AlB2-type zirconium diboride [No. 191]
functional: DFT-PBEsol
remark: doubtful: two programs disagree under PBEsol
resistivity from phonons at 300 K (along c): 5.616 μΩ cm
experiment: resistivity = 9 μΩ cm (C32, 293 K)

Y2LaInO [No. 123], on the lattice of Y2ScInO
functional: DFT-PBEsol
remark: doubtful
resistivity from phonons at 300 K (along c): 26.57 μΩ cm

ZrZnCu [No. 187], on the lattice of ZrAuCu
functional: DFT-r2SCAN
remark: doubtful
resistivity from phonons at 300 K (along c): 31.11 μΩ cm
electron-phonon coupling constant λ: 0.934

TaTiB4 [P6/mmm]
functional: DFT-PBEsol
remark: doubtful: two programs disagree under PBEsol
resistivity from phonons at 300 K (along c): 5.155 μΩ cm

Nb3CN2 [No. 189]
functional: DFT-r2SCAN
resistivity from phonons at 300 K (along c): 28.29 μΩ cm
electron-phonon coupling constant λ: 0.317
electrons' mean free path at 300 K: 5.980 nm

Hf4Al3 [P6/mmm]
functional: DFT-r2SCAN
remark: doubtful: two programs disagree under PBEsol
resistivity from phonons at 300 K (along c): 12.67 μΩ cm
electron-phonon coupling constant λ: 0.204

HfTa2V3N6 [No. 187]
functional: DFT-r2SCAN
remark: doubtful
resistivity from phonons at 300 K (along c): 85.07 μΩ cm

Ca2PdAgP2 [No. 187]
functional: DFT-r2SCAN
remark: doubtful
resistivity from phonons at 300 K (along c): 4654 μΩ cm

Ag3CuAl2 [No. 156]
functional: DFT-PBEsol
remark: doubtful
resistivity from phonons at 300 K (along c): 7.524 μΩ cm

CdSc4C2S [No. 187], on the lattice of MgSc4C2S
functional: DFT-PBEsol
remark: doubtful
resistivity from phonons at 300 K (along c): 658.0 μΩ cm

Zn5AuCu2 [I4/mmm]
functional: DFT-r2SCAN
resistivity from phonons at 300 K (along c): 5.138 μΩ cm

Ba2NiAuAs2 [P-6m2]
functional: DFT-r2SCAN
remark: doubtful
resistivity from phonons at 300 K (along c): 8371 μΩ cm

NbCu2 [No. 191]
functional: DFT-r2SCAN
resistivity from phonons at 300 K (along c): 4.350 μΩ cm
electron-phonon coupling constant λ: 0.191
electrons' mean free path at 300 K: 13.83 nm

Ti4GeC2S [P-6m2]
functional: DFT-r2SCAN
remark: doubtful
resistivity from phonons at 300 K (along c): 48.35 μΩ cm

V3WAl2C2 [P3m1]
functional: DFT-r2SCAN
remark: doubtful
resistivity from phonons at 300 K (along c): 73.80 μΩ cm

YZrSnC [P-3m1], on the lattice of ScZrSnC
functional: DFT-r2SCAN
resistivity from phonons at 300 K (along c): 285.9 μΩ cm

NbW4VC6 [No. 187]
functional: DFT-r2SCAN
remark: doubtful
resistivity from phonons at 300 K (along c): 181.7 μΩ cm
electron-phonon coupling constant λ: 0.481

omega-phase zirconium
functional: DFT-PBEsol
remark: doubtful: two programs disagree under PBEsol
resistivity from phonons at 300 K (along c): 37.02 μΩ cm
experiment: Zr (hcp, P63/mmc): resistivity = 40 μΩ cm (293 K)